DFT results

Task: estimate the r2SCAN linear response result for AgCl<sub>6</sub>Cs<sub>2</sub>Fe in Fm-3m, cubic (transition: Néel).
Answer: θ<sub>CW</sub> (linear response) -210 K

Q: What does r2SCAN linear response give for AsCuFeO<sub>5</sub> in C2/c, monoclinic (transition: Néel)?
A: The θ<sub>CW</sub> (linear response) is -309 K and the magnon velocity v<sub>m</sub> calculated by the linear-response method is 23.8 km/s.

Q: What does PBE linear response give for AsMnPd in P4/nmm, tetragonal (transition: Curie)?
A: The θ<sub>CW</sub> (linear response) is 537 K.

Task: estimate the r2SCAN linear response result for β-TiCl3 in P63/mcm (transition: Néel).
Answer: θ<sub>CW</sub> (linear response) -538 K, width of the magnon spectrum calculated by linear response 818 meV and magnon velocity v<sub>m</sub> calculated by the linear-response method 371.0 km/s

Q: What does r2SCAN linear response give for BO<sub>4</sub>W in I4<sub>1</sub>/amd, tetragonal (transition: Néel)?
A: The θ<sub>CW</sub> (linear response) is -292 K, the width of the magnon spectrum calculated by linear response is 160 meV and the magnon velocity v<sub>m</sub> calculated by the linear-response method is 45.1 km/s.

Task: estimate the r2SCAN linear response result for F<sub>6</sub>TcV in R-3, rhombohedral (transition: Curie).
Answer: θ<sub>CW</sub> (linear response) -380 K and width of the magnon spectrum calculated by linear response 81 meV

Task: estimate the r2SCAN linear response result for KLaO<sub>6</sub>Ru<sub>2</sub> in R32, rhombohedral (transition: Curie).
Answer: θ<sub>CW</sub> (linear response) 736 K, width of the magnon spectrum calculated by linear response 420 meV and spin-wave stiffness D from linear response 480 meV Å²

Task: estimate the r2SCAN linear response result for F<sub>6</sub>PdV in P2/m, monoclinic.
Answer: θ<sub>CW</sub> (linear response) -222 K